{"compound": "K2BiPuS4", "space_group": "P2/m", "method": "r2SCAN+rVV10", "Bi-site V_zz [×10²¹ V/m²]": 5.30, "η of the EFG at Bi": 0.74, "magnitude of the Bi quadrupole coupling constant [MHz]": 54.1, "frequency of the uppermost Bi NQR line [MHz]": 8.60}
{"compound": "Sr2Pt3Zn4", "space_group": "Cmce", "method": "r2SCAN meta-GGA", "Sr-site V_zz [×10²¹ V/m²]": 2.13, "η of the EFG at Sr": 0.61, "magnitude of the Sr quadrupole coupling constant [MHz]": 15.7, "frequency of the uppermost Sr NQR line [MHz]": 2.53}
{"compound": "TlSnAsSe3", "space_group": "P2_1/m", "method": "r2SCAN+rVV10", "Tl-site V_zz [×10²¹ V/m²]": -9.94, "η of the EFG at Tl": 0.36, "Sn-site V_zz [×10²¹ V/m²]": -8.92, "η of the EFG at Sn": 0.57, "As-site V_zz [×10²¹ V/m²]": 1.84, "η of the EFG at As": 0.75}
{"compound": "C18H32N8O2", "space_group": "P-1", "method": "r2SCAN+rVV10", "O-site V_zz [×10²¹ V/m²]": -18.2, "η of the EFG at O": 0.22, "magnitude of the O quadrupole coupling constant [MHz]": 11.3, "frequency of the uppermost O NQR line [MHz]": 3.36}
{"compound": "CaIrAuGa2", "space_group": "P4/nmm", "method": "r2SCAN meta-GGA", "Ca-site V_zz [×10²¹ V/m²]": 1.36, "η of the EFG at Ca": 0.00, "magnitude of the Ca quadrupole coupling constant [MHz]": 1.34, "frequency of the uppermost Ca NQR line [MHz]": 0.288}
{"compound": "Sr2MgRh4As3", "space_group": "P-4m2", "method": "r2SCAN meta-GGA", "Sr-site V_zz [×10²¹ V/m²]": 2.33, "η of the EFG at Sr": 0.21, "magnitude of the Sr quadrupole coupling constant [MHz]": 17.2, "frequency of the uppermost Sr NQR line [MHz]": 2.86, "Mg-site V_zz [×10²¹ V/m²]": 0.14, "η of the EFG at Mg": 0.00}
{"compound": "Ba2MnSnO6", "space_group": "Fm-3m", "method": "r2SCAN+U", "Ba-site V_zz [×10²¹ V/m²]": 0.016, "η of the EFG at Ba": 0.00, "magnitude of the Ba quadrupole coupling constant [MHz]": 0.093, "frequency of the uppermost Ba NQR line [MHz]": 0.046, "Mn-site V_zz [×10²¹ V/m²]": -0.011, "η of the EFG at Mn": 0.00}
{"compound": "La2NiAl7", "space_group": "I41md", "method": "r2SCAN meta-GGA", "Ni-site V_zz [×10²¹ V/m²]": 0.88, "η of the EFG at Ni": 0.42, "magnitude of the Ni quadrupole coupling constant [MHz]": 3.44, "frequency of the uppermost Ni NQR line [MHz]": 1.77}